DFT results

Task: estimate the DFT-HSE06 result for the (100) surface plane of tetragonal Sc2VO4(AsO4) (I-4m2, tetragonal) (outermost layer 2 O, subsurface Sc2VO4As, from the bulk band edges).
Answer: EA 4.2 eV

Task: estimate the DFT-r2SCAN result for trigonal Sr3HfTi2O9 (01-11) (P-3m1, trigonal) (outermost layer HfTi2O6, subsurface Sr3O3, from the bulk band edges).
Answer: EA 3.4 eV